DFT results

We ran DFT-r2SCAN on CuTaO3 [#12] and found that its shear modulus of elasticity is 32 GPa and its Young's modulus E is 81 GPa.